## Ba-Ca-Mg compound BaCaMg (P4/nmm, tetragonal)
PET-OMAD-S (machine-learned potential) results
bulk modulus B: 14 GPa

## SrPt2GeAl (I-4m2, tetragonal)
MACE-MPA-0 (machine-learned potential) results
lowest optical-branch frequency at the BZ center (negative for an imaginary mode): 81.73 cm⁻¹

## calcium lead iodide CaPb2I6 (C2/m, monoclinic)
r²SCAN+rVV10 results
formation enthalpy: -1.38 eV per atom

## Rb2HgSiSe4 (I-42m, tetragonal)
TASK results
theoretical band gap: 2.67 eV

## ZrNbW2N4 (Pmm2)
PET-OMat-S (machine-learned potential) results
formation enthalpy: -0.76 eV per atom

## ordered Mg0.25Cd0.5Hg0.25S (I-42m, tetragonal)
mBEEF results
formation enthalpy: -0.82 eV per atom

## zirconium nickel copper silicide ZrNiCuSi2 (I-4m2, tetragonal), under uniaxial strain of -2.4% in the [100] direction
SOGGA results
volume: 13.5 A^3/atom

## Ta-Co-Cu-Al compound TaCoCuAl (Pmm2, orthorhombic)
PET-OMat-S (machine-learned potential) results
modulus of rigidity (Hill average): 36.11 GPa
VRH-averaged elastic modulus E: 100.7 GPa
Poisson's ratio (Hill): 0.394
speed of sound (longitudinal, polycrystalline): 4.557 km s⁻¹
vt (polycrystal): 1.908 km s⁻¹
θD from elastic constants: 267.7 K

## Zr-Mo compound Zr4Mo (C2/m, monoclinic)
DFT-PBEsol results
average DOS within approximately ±0.2 eV of the Fermi level: 1.157 states/eV per atom
modulus of rigidity (Hill average): 28.43 GPa
VRH-averaged elastic modulus E: 78.49 GPa
orientationally averaged unscreened plasma frequency: 4.281 eV
orientationally averaged ρλ figure of merit: 10.34 10⁻¹⁶ Ω m²
Poisson's ratio (Hill): 0.380

## Hf4Se4TeS3 (P3m1)
DFT (LDA) results
remark: doubtful: it includes the strain energy of another functional's geometry
excess enthalpy over a mechanical mixture of P3m1 HfSeTe and P3m1 HfSeS: 8.541 meV per atom

## tantalum arsenide TaAs (I41md, tetragonal)
MACE-MPA-0 (machine-learned potential) results
lowest optical-branch frequency at the BZ center (negative for an imaginary mode): 112.5 cm⁻¹

## Rh-Cu-Al compound RhCu2Al4 (Cmmm, orthorhombic)
DFT (LDA) results
volume: 13.9 A^3/atom

## ScAlO3 perovskite (Pnma)
N12 results
formation enthalpy: -3.25 eV per atom

## W-Ir-Pt compound W3IrPt2 (P4/mmm, tetragonal), at the lattice parameters of Nb3IrPt2
DFT-HSE06 results
theoretical band gap: 0.00 eV

## VPd2Cu (I4/mmm)
DFT-PBEsol results
volume: 13.3 A^3/atom

## Cs2PtCl2Br2 (Pmm2, orthorhombic), (001) plane strained biaxially by -3%
vdW-DF3-opt2 results
volume: 36.2 A^3/atom

## HfSe3 (P21/m)
BEEF-vdW results
volume: 25.5 A^3/atom

## Nb-W-Ir-Cu compound NbWIrCu (Pmm2, orthorhombic)
DFT-PBEsol results
average DOS within approximately ±0.2 eV of the Fermi level: 0.613 states/eV per atom
avg. Fermi velocity vF: 4.315 10⁵ m/s
modulus of rigidity (Hill average): 83.29 GPa
VRH-averaged elastic modulus E: 226.5 GPa
orientationally averaged unscreened plasma frequency: 5.118 eV
orientationally averaged ρλ figure of merit: 9.829 10⁻¹⁶ Ω m²

## red ZnP2, under uniaxial strain of -0.75% in the [001] direction
DFT-PBEsol results
elastic strain energy: 0.350 meV per atom
uniaxial stress (tension positive): -0.769 GPa

## Ti-V compound Ti5V3 (P4/mmm, tetragonal)
DFT-PBEsol results
average DOS within approximately ±0.2 eV of the Fermi level: 1.976 states/eV per atom
modulus of rigidity (Hill average): 30.85 GPa
VRH-averaged elastic modulus E: 85.94 GPa
elastic stiffness c11: 172.9 GPa
elastic stiffness c12: 121.2 GPa
elastic stiffness c13: 114.2 GPa

## barium strontium bismuth sulfide BaSrBi2S5 (Cm, monoclinic), [100]–[010] shear strain: +2.4%
DFT-r2SCAN results
static dielectric constant κ: 52.7

## Sr-La-Ir compound SrLaIr (Cmcm, orthorhombic)
DFT-r2SCAN results
lowest optical-branch frequency at the BZ center (negative for an imaginary mode): 21.34 cm⁻¹

## Ta-Zr-Cr-Ru compound TaZrCrRu (P4mm, tetragonal)
WC results
average DOS within approximately ±0.2 eV of the Fermi level: 0.739 states/eV per atom
avg. Fermi velocity vF: 3.787 10⁵ m/s
electron spin polarization in an energy window around EF: -9.94 %
maximum site-projected spin moment: 0.563 Bohr magnetons

## In3Al2N4As (R3m, rhombohedral), (10-10) plane strained biaxially by -1%
DFT-PBEsol results
average DOS within approximately ±0.2 eV of the Fermi level: 0.053 states/eV per atom
elastic strain energy: 2.203 meV per atom
average of the two in-plane principal stresses (tension taken as positive): -2.257 GPa